Simulation summary

Q: What does r2SCAN meta-GGA give for ordered Cd$_{0.75}$Zn$_{0.25}$Se in P$\bar{4}$3m?
A: The ion-clamped dielectric constant (r²SCAN) is 6.55.

Q: What does r2SCAN meta-GGA give for BiScO3 in R3c?
A: The ion-clamped dielectric constant (r²SCAN) is 5.43.